Computed values

* gas-phase silylation Rh(C2H4)2(acac) + SiH4 → Rh(C2H4)2(SiH3) + Hacac, Hacac: acetylacetone (enol), acac: acetylacetonate: ωB97X-D3(BJ) relative entropy ΔS of the singlet TS in step 2 of 2 at 298 K and 1 bar (separated reactants as zero) -113.0 J/(mol K), zero-point part of the activation enthalpy with respect to the separated reactants in step 2 of the 2-step singlet mechanism -5.6 kJ mol⁻¹
* clean m-HfO₂(001), surface Hf atom (bonded to 4 O, and to O of the adsorbate; 0.8 Å below the adsorbate-free surface's top heavy atom) beside intact adsorbed acetylacetone (enol), at a coverage of 0.95/nm²: r²SCAN ΔSCF on r²SCAN+rVV10 geometries (remark: its lab check passed, but had no case like this; the surface is metastable, as it has a lower form; at best metastable, as a reacted form is lower; a bond of the surface opens; less sure for a transition metal in a compound) binding energy offset of the hafnium 4f7/2 photoemission peak from the substrate's own peak -0.25 eV, initial-state contribution to the Hf 4f7/2 core-level shift relative to the substrate peak -0.44 eV, Hf 4f7/2 final-state shift vs. the substrate line 0.19 eV
* porous organosilicate glass (SiCOH) with two methyl groups to three Si (modelled as Si27C18O45H54), one HCl molecule, at one cell's bottleneck, centred 2.63 Å from the nearest atom of the undisturbed glass, closest contact H to O 2.56 Å: r²SCAN+rVV10 (remark: not checked against measurements; the glass is a bond-switching model; a lower path may be missing) permeation barrier (highest point on the lowest-barrier path through the glass, relative to the free gas) -0.21 eV, diffusion barrier (highest point on the lowest-barrier path through the glass, relative to the lowest-energy site) 0.18 eV, zero-point contribution to the permeation barrier 0.03 eV
* Chevrel phase LuMo₆S₈, geometry optimized at the r²SCAN level: r²SCAN with spin–orbit coupling + Boltzmann transport with a constant mean free path (remark: the same calculation in r2SCAN missed its lab check; so anisotropic that a polycrystal's value can lie far from the mean) ordinary Hall coefficient for B ∥ a and ωcτ ≪ 1 at 295 K (RH < 0 for electrons) 12.0 ×10⁻¹⁰ m³/C, low-field ordinary Hall coeff. (295 K, B ∥ c, n-type negative) 24.2 ×10⁻¹⁰ m³/C, orientation-averaged normal Hall coefficient at 295 K (low field, negative for n-type conduction) 16.1 ×10⁻¹⁰ m³/C